Computed values

## CdZnSeS in P-4m2, 2 + 2 superlattice
DFT (PBE) results
density: 4.860 g/cm³
mean distance to the nearest neighbour: 2.474 Å
lattice constant a: 4.099 Å
lattice constant c: 11.75 Å
mean distance from Se to its 4 nearest neighbours: 2.567 Å
mean distance from S to its 4 nearest neighbours: 2.482 Å

## As2SSeI2 in Pmn2_1
PBE+D3(BJ) results
density: 5.243 g/cm³
mean distance to the nearest neighbour: 2.568 Å
lattice constant a: 3.870 Å
lattice constant b: 8.412 Å
lattice constant c: 10.01 Å
mean distance from As to its 3 nearest neighbours: 2.520 Å

## PdPtGeSi in Pmn2_1, 2 + 2 superlattice
DFT (PBE) results
density: 10.46 g/cm³
mean distance to the nearest neighbour: 2.485 Å
lattice constant a: 3.605 Å
lattice constant b: 11.54 Å
lattice constant c: 6.143 Å
mean distance from Pt to its 10 nearest neighbours: 2.737 Å

## ZnCdHg2S2Te2 in P3m1, 1 + 1 superlattice
DFT-LDA results
density: 6.857 g/cm³
mean distance to the nearest neighbour: 2.501 Å
lattice constant a: 4.243 Å
lattice constant c: 13.95 Å
mean distance from Cd to its 4 nearest neighbours: 2.661 Å
mean distance from Zn to its 4 nearest neighbours: 2.526 Å

## Y2MnNiO6 in P-3m1, 2 + 2 superlattice
DFT-LDA results
density: 5.539 g/cm³
mean distance to the nearest neighbour: 1.925 Å
lattice constant a: 3.480 Å
lattice constant c: 22.15 Å
mean distance from Mn to its 5 nearest neighbours: 1.936 Å
mean distance from Ni to its 5 nearest neighbours: 1.926 Å

## NbWSe2Te2 in P3m1
PBE+D3(BJ) results
density: 8.462 g/cm³
mean distance to the nearest neighbour: 2.630 Å
lattice constant a: 3.456 Å
lattice constant c: 13.09 Å
mean distance from Se to its 3 nearest neighbours: 2.568 Å

## TaSbNb2C2S2 in Pmm2, 1 + 1 superlattice
DFT (PBEsol) results
density: 8.074 g/cm³
mean distance to the nearest neighbour: 2.334 Å
lattice constant a: 3.069 Å
lattice constant b: 3.111 Å
lattice constant c: 12.42 Å
mean distance from Ta to its 6 nearest neighbours: 2.371 Å

## Ta2TiWC2N2 in P3m1, 1 + 1 superlattice
DFT (PBE) results
density: 12.34 g/cm³
mean distance to the nearest neighbour: 2.205 Å
lattice constant a: 2.983 Å
lattice constant c: 11.28 Å
mean distance from Ti to its 6 nearest neighbours: 2.177 Å
mean distance from W to its 6 nearest neighbours: 2.227 Å

## Al2B2N2AsP in P3m1, 2 + 2 superlattice
DFT (PBE) results
density: 3.590 g/cm³
mean distance to the nearest neighbour: 1.790 Å
lattice constant a: 3.221 Å
lattice constant c: 21.57 Å
mean distance from P to its 3 nearest neighbours: 2.006 Å
mean distance from As to its 3 nearest neighbours: 2.044 Å

## ZnSnO2 in P4/nmm, 2 + 2 superlattice
PBE+D3(BJ) results
density: 6.049 g/cm³
mean distance to the nearest neighbour: 2.079 Å
lattice constant a: 3.885 Å
lattice constant c: 7.860 Å
mean distance from Sn to its 4 nearest neighbours: 2.253 Å
mean distance from Zn to its 4 nearest neighbours: 2.021 Å

## Hf2Ti2CN in I-4m2, 1 + 1 superlattice
DFT (PBEsol) results
density: 9.264 g/cm³
mean distance to the nearest neighbour: 2.150 Å
lattice constant a: 4.340 Å
lattice constant c: 9.114 Å
mean distance from Ti to its 3 nearest neighbours: 2.159 Å
mean distance from Hf to its 3 nearest neighbours: 2.174 Å

## Fe2CuNi in P4/mmm
DFT (PBE) results
density: 8.339 g/cm³
mean distance to the nearest neighbour: 2.518 Å
lattice constant a: 2.522 Å
lattice constant c: 7.322 Å
mean distance from Cu to its 12 nearest neighbours: 2.571 Å

## Sc2NbVSi4 in Pm, 2 + 2 superlattice
DFT (PBE) results
density: 4.476 g/cm³
mean distance to the nearest neighbour: 2.514 Å
lattice constant a: 6.867 Å
lattice constant b: 3.656 Å
lattice constant c: 10.23 Å
β of the conventional cell: 90.06 °

## CsKPtC2 in P2/c, 2 + 2 superlattice
DFT (r2SCAN) results
density: 4.899 g/cm³
mean distance to the nearest neighbour: 2.146 Å
lattice constant a: 5.224 Å
lattice constant b: 10.85 Å
lattice constant c: 9.354 Å
β of the conventional cell: 90.14 °

## VCr in Pm-3m, 1 + 1 superlattice
DFT (PBEsol) results
density: 7.180 g/cm³
mean distance to the nearest neighbour: 2.491 Å
lattice constant a: 2.877 Å
mean distance from V to its 8 nearest neighbours: 2.491 Å
mean distance from Cr to its 8 nearest neighbours: 2.491 Å

## NbWSe4 in P-6m2
PBE+D3(BJ) results
density: 8.034 g/cm³
mean distance to the nearest neighbour: 2.562 Å
lattice constant a: 3.345 Å
lattice constant c: 12.64 Å
mean distance from Se to its 3 nearest neighbours: 2.562 Å

## HfZrBr3Cl3 in P31m, 1 + 1 superlattice
PBE+D3(BJ) results
density: 4.481 g/cm³
mean distance to the nearest neighbour: 2.580 Å
lattice constant a: 6.587 Å
lattice constant c: 6.074 Å
mean distance from Zr to its 8 nearest neighbours: 2.726 Å
mean distance from Hf to its 8 nearest neighbours: 2.705 Å

## MgCdZn2Te4 in P3m1, 1 + 1 superlattice
DFT (PBEsol) results
density: 5.272 g/cm³
mean distance to the nearest neighbour: 2.671 Å
lattice constant a: 4.403 Å
lattice constant c: 14.60 Å
mean distance from Cd to its 4 nearest neighbours: 2.769 Å
mean distance from Mg to its 4 nearest neighbours: 2.757 Å

## SiGe in I-4m2, 3 + 3 superlattice
DFT (PBE) results
density: 3.807 g/cm³
mean distance to the nearest neighbour: 2.413 Å
lattice constant a: 3.964 Å
lattice constant c: 16.77 Å
mean distance from Si to its 4 nearest neighbours: 2.401 Å
mean distance from Ge to its 4 nearest neighbours: 2.450 Å

## SiGeN2O in Cm, 1 + 1 superlattice
DFT-LDA results
density: 3.800 g/cm³
mean distance to the nearest neighbour: 1.708 Å
lattice constant a: 5.610 Å
lattice constant b: 9.072 Å
lattice constant c: 4.971 Å
β of the conventional cell: 90.50 °

## W2HfTiO8 in Pmma, 2 + 2 superlattice
DFT (PBE) results
density: 8.547 g/cm³
mean distance to the nearest neighbour: 2.000 Å
lattice constant a: 6.950 Å
lattice constant b: 2.974 Å
lattice constant c: 13.57 Å
mean distance from Ti to its 6 nearest neighbours: 2.039 Å

## WMoSe2S2 in P-6m2, 2 + 2 superlattice
rev-vdW-DF2 results
density: 7.205 g/cm³
mean distance to the nearest neighbour: 2.476 Å
lattice constant a: 3.235 Å
lattice constant c: 12.76 Å
mean distance from Se to its 3 nearest neighbours: 2.526 Å
mean distance from S to its 3 nearest neighbours: 2.426 Å

## TiSnO4 in Pmma, 2 + 2 superlattice
DFT (PBEsol) results
density: 5.058 g/cm³
mean distance to the nearest neighbour: 1.974 Å
lattice constant a: 3.909 Å
lattice constant b: 3.832 Å
lattice constant c: 10.11 Å
mean distance from Ti to its 6 nearest neighbours: 1.972 Å

## Ba2F2IBr in P4mm, 1 + 1 superlattice
DFT (PBEsol) results
density: 5.384 g/cm³
mean distance to the nearest neighbour: 2.921 Å
lattice constant a: 4.520 Å
lattice constant c: 7.843 Å
mean distance from I to its 18 nearest neighbours: 3.920 Å
mean distance from Br to its 18 nearest neighbours: 3.847 Å

## Pb3CdSe4 in C2/m
DFT (r2SCAN) results
density: 7.833 g/cm³
mean distance to the nearest neighbour: 2.944 Å
lattice constant a: 14.18 Å
lattice constant b: 4.282 Å
lattice constant c: 7.448 Å
β of the conventional cell: 100.1 °

## NbMoSe2S2 in P3m1, 4 + 4 superlattice
PBE+D3(BJ) results
density: 5.945 g/cm³
mean distance to the nearest neighbour: 2.497 Å
lattice constant a: 3.282 Å
lattice constant c: 24.61 Å
mean distance from S to its 3 nearest neighbours: 2.446 Å
mean distance from Se to its 3 nearest neighbours: 2.549 Å

## HfTaNb2C4 in P-6m2, 2 + 2 superlattice
DFT (PBE) results
density: 9.070 g/cm³
mean distance to the nearest neighbour: 2.161 Å
lattice constant a: 3.743 Å
lattice constant c: 17.90 Å
mean distance from Ta to its 5 nearest neighbours: 2.180 Å
mean distance from Hf to its 5 nearest neighbours: 2.204 Å

## CsRbSe in P4/nmm, 3 + 3 superlattice
DFT (PBEsol) results
density: 3.676 g/cm³
mean distance to the nearest neighbour: 3.511 Å
lattice constant a: 5.744 Å
lattice constant c: 24.42 Å
mean distance from Rb to its 4 nearest neighbours: 3.472 Å
mean distance from Cs to its 4 nearest neighbours: 3.569 Å

## AlInN2 in R-3m
DFT (PBE) results
density: 6.580 g/cm³
mean distance to the nearest neighbour: 2.158 Å
lattice constant a: 3.103 Å
lattice constant c: 15.42 Å
mean distance from Al to its 6 nearest neighbours: 2.107 Å

## In2AlGaSb2As2 in Pc, 2 + 2 superlattice
DFT (PBEsol) results
density: 5.228 g/cm³
mean distance to the nearest neighbour: 2.549 Å
lattice constant a: 7.471 Å
lattice constant b: 8.662 Å
lattice constant c: 7.486 Å
β of the conventional cell: 109.3 °

## NaLiAs2Se4 in Cm, 2 + 2 superlattice
DFT (PBEsol) results
density: 4.578 g/cm³
mean distance to the nearest neighbour: 2.471 Å
lattice constant a: 5.588 Å
lattice constant b: 5.482 Å
lattice constant c: 23.53 Å
β of the conventional cell: 93.79 °

## In2AlGaPAs3 in R3m, 1 + 1 superlattice
DFT (PBE) results
density: 4.695 g/cm³
mean distance to the nearest neighbour: 2.516 Å
lattice constant a: 4.168 Å
lattice constant c: 41.06 Å
mean distance from Ga to its 4 nearest neighbours: 2.519 Å
mean distance from Al to its 4 nearest neighbours: 2.490 Å